Calculated properties

[HSE06 on r2SCAN geometries] 4H-SiC (space group P6₃mc) with 1.56% of the C atoms replaced by Cd (7.6×10²⁰ cm⁻³), periodic array of neutral dopants, site beside 4 Si (hexagonal), at the undoped r2SCAN lattice, site symmetry 3m, no spin-orbit coupling (remark: not checked against measurements): computed mean height above the valence band edge of the majority-spin impurity band in the forbidden gap = 1.73 eV, computed offset from the valence band maximum to the bottom of the majority-spin in-gap dopant band = 1.47 eV, computed majority-spin in-gap impurity band maximum above the valence band edge = 1.99 eV, majority-spin in-gap impurity band (IB) filling factor = 100 %, dopant (Cd) contribution to the spin-majority defect band in the gap = 29 %, weight of the majority-spin in-gap impurity band on the neighbors of Cd = 29 %
[TASK on r2SCAN geometries] F-43m ZnSe with [Sb_Se] = 1.4×10²¹ cm⁻³ (6.25% of Se sites), periodic array of neutral dopants, at the undoped r2SCAN lattice, no spin-orbit coupling (remark: not checked against measurements; its carriers are neither clearly free nor bound; the valence band edge is ill-defined): computed mean height above the valence band edge of the majority-spin impurity band in the forbidden gap = 0.27 eV, computed offset from the valence band maximum to the bottom of the majority-spin in-gap dopant band = 0.01 eV, computed majority-spin in-gap impurity band maximum above the valence band edge = 0.52 eV, majority-spin in-gap impurity band (IB) filling factor = 88 %, dopant (Sb) contribution to the spin-majority defect band in the gap = 36 %, weight of the majority-spin in-gap impurity band on the neighbors of Sb = 18 %